DFT results

compound & space group & case & theory & result \\
\hline
LiMo$_3$Se$_6$ & P$\bar{3}$m1, No. 164 & - & PBE & density of electronic states g(E) within roughly 0.2 eV on either side of the Fermi level 0.533 states/eV per atom \\
FeCo$_2$Ni$_3$ & P2/m, No. 10 & +1.5% (001) biaxial strain & LDA & density of electronic states g(E) within roughly 0.2 eV on either side of the Fermi level 1.099 states/eV per atom; spin polarisation near the Fermi level -62.47 %; largest single-site spin moment (m$_{max}$) 2.438 μB; energy difference ΔE with respect to the unstrained lattice 7.135 meV per atom; mean in-plane stress (negative in compression) 7.414 GPa \\